Computed values

- tetragonal ScPdPtCu [I-4m2]: r2SCAN permittivity at 633 nm (ε1) -1.1, permittivity at 633 nm (ε2) 27
- trigonal CeThNi₂Ge₂ [P-3m1]: r2SCAN volume 19.7 Å³ per atom
- cubic SrCaZn₄ [F-43m]: r2SCAN absorption of a small sphere in water (400 to 700 nm) 28 μm²/μm³, absorption of a small sphere in water (700 to 1350 nm) 2.7 μm²/μm³
- tetragonal ZrTaFe₂ [P4/mmm]: r2SCAN plasma frequency 3.62 eV, rms Fermi velocity 3.35 ×10⁵ m/s, resistivity times mean free path 13.6 ×10⁻¹⁶ Ω m², lowest plasma frequency 3.43 eV, highest plasma frequency 3.71 eV, resistivity times mean free path along best axis 13.2 ×10⁻¹⁶ Ω m²
- monoclinic AgIrS₂ [P2/c]: r2SCAN + spin-orbit coupling valence spin splitting 0.00 meV, valence spin splitting coefficient α 0.00 eV Å, conduction spin splitting 0.00 meV, conduction spin splitting coefficient α 0.00 eV Å
- orthorhombic Sc₅Ru₆Sn [Cmmm]: r2SCAN electrons per atom (filled shells, Sc 3d) 1.8, band centre from the Fermi level (filled shells, Sc 3d) -1.83 eV, electrons per atom (filled shells, Ru 4d) 7.6, band centre from the Fermi level (filled shells, Ru 4d) -1.68 eV, electrons per atom (filled shells, Sn 5s) 1.2, band centre from the Fermi level (filled shells, Sn 5s) -8.29 eV
- trigonal Cs₃PmSb₂O₆ [P-3m1]: r2SCAN volume 23.0 Å³ per atom
- trigonal Sr₂Rh₁₂P₇ [P-3]: r2SCAN resistivity times mean free path along worst axis 28.2 ×10⁻¹⁶ Ω m²
- monoclinic K₂TlYCl₆ [P2₁/c]: r2SCAN+rVV10 calculated least direct gap with spin-orbit coupling 4.26 eV
- cubic Pd₃Te [Fm-3m]: r2SCAN states at Fermi level with spin-orbit coupling 0.42 per eV per atom
- cubic ZrRuZn₄ [F-43m]: r2SCAN gap slope with pressure -1.0 meV/GPa, calculated gap slope with log volume 0.16 eV, calculated least direct gap slope with log volume -0.49 eV, hydrostatic bulk modulus 155 GPa
- ZrRhZn2 [Pmmn]: r2SCAN bulk modulus 141 GPa
- tetragonal Ti₂W [I4/mmm]: r2SCAN permittivity at 633 nm (ε1) -1.8, permittivity at 633 nm (ε2) 22
- orthorhombic HgS (mercury sulfide) [Fddd]: r2SCAN+rVV10 energy above hull 206 meV/atom, cohesive energy 1.94 eV/atom, density 5.71 g/cm³, formation energy with spin-orbit coupling -0.045 eV/atom [observed: HgS (cinnabar, P3121): density = 8.12 g/cm³ (293 K); HgS (phase not stated): cohesive energy = 2.04 eV per atom (298 K); HgS (α (cinnabar), P3121): formation enthalpy = -58.2 kJ/mol (298 K)]
- rhombohedral NaSr₃TaO₆ [R-3c]: HSE06 calculated band gap 5.47 eV
- orthorhombic V₆W₅Al [Immm]: r2SCAN electrons per atom (filled shells, V 3d) 3.9, band centre from the Fermi level (filled shells, V 3d) -1.70 eV, electrons per atom (filled shells, W 5d) 5.1, band centre from the Fermi level (filled shells, W 5d) -2.24 eV, electrons per atom (filled shells, Al 3p) 2.6, band centre from the Fermi level (filled shells, Al 3p) -2.99 eV